Compound & Case & Functional & Remark & +3/+2 trap level above the valence band edge of amorphous HfO$_{2}$ [eV] & +2/+1 trap level above the valence band edge of amorphous HfO$_{2}$ [eV] \\
\hline
an O vacancy with added H near the interface of amorphous HfO2 on amorphous SiO2 & 5.5 Å into the amorphous HfO2 from interface 1 & DFT-r2SCAN & one site in one model; a metastable level in HSE06; the passivant doesn't stay bonded at the defect; the same calculation in HSE06 missed its lab check & 3.18 & 1.05 \\